DFT results

According to r2SCAN, monoclinic CsCuCdSeS (space group C2/m) has a ρ_calc of 4.845 g/cm3, an average nearest-neighbor distance of 2.561 Å, a unit cell dimension a of 14.55 Å, a cell length b of 6.662 Å, a lattice parameter c of 5.938 Å and an angle β between the conventional lattice vectors a and c of 90.06 degrees. According to PBEsol, the (101) facet of tetragonal V2MnRu3 (space group P4/mmm) (5.7 Å film) (remark: not the ground state; doubtful) has a N(E) within ~0.2 eV of EF of 1.000 states/eV per atom, a spin polarisation in the vicinity of the Fermi level of -16.35 % and a maximum spin magnetic moment on a single atom of 3.234 μ_B. At the r2SCAN level, the (010) facet of monoclinic Ag5F6 (space group C2/m) (14.6 Å film) (remark: doubtful: it includes the strain energy of another functional's geometry) shows a surface energy per unit area of 0.76 J/m^2. At the PET-OMAD-S+D3(BJ) (machine-learned potential) level, monoclinic In2Al3GaTe5Se (space group Cm) shows an E_f of -0.29 eV/atom. According to HSE06, Sc at the Te position in paratellurite (tellurium(IV) oxide) (1 in 16) has a calculated maximum bandgap in the neighbourhood of the Fermi energy of 3.613 eV, a calculated occupied-unoccupied gap of 0.000 eV, a net spin magnetization integrated over the cell of 1 μ_B and a maximum spin magnetic moment on a single atom of 0.101 μ_B. As measured, undoped TeO2 (α, P41212) has an optical gap of 3.75 eV. According to PBEsol, the (110) facet of monoclinic Ga2Si2O7 (space group C2/m) (9.7 Å film) has a CBM depth below vacuum of 4.91 eV. According to PET-OMat-S (machine-learned potential), Cd at the Al position (site 2 of 2) in rhombohedral Ga2AlAs3 (space group R3) (1 in 4) has a substitution energy of 1.17 eV. At the PBEsol level, the (100) facet of tetragonal Ba2InO3Br (space group P4/nmm) (10.6 Å film) shows a CBM depth below vacuum of 3.11 eV. At the r2SCAN+rVV10 level, the (10-10) facet of hexagonal UOs2 (space group P6_3/mmc) (14.0 Å film) shows a surface energy per unit area of 3.04 J/m^2. According to HSEsol, the (110) facet of tetragonal Pt2Au (space group I4/mmm) (9.9 Å film) has an electron work function of 5.72 eV. According to r2SCAN, neutral interstitial H in rhombohedral Y3Sc2In2N7 (space group R3m) (42-atom cell, from the pure elements) has a formation energy of 1.20 eV. At the r2SCAN level, monoclinic Ba2CN2Br2 (space group C2/m) shows a V/N of 26.8 Å³ per atom.